First-principles data

With WC, we obtain for BaCa2PbTe4 (P4/mmm) (remark: doubtful: it includes the strain energy of another functional's geometry) a ΔH_mix relative to BaCaTe2 (P4/mmm) and PbCaTe2 (P4/mmm) of 16.84 meV per atom.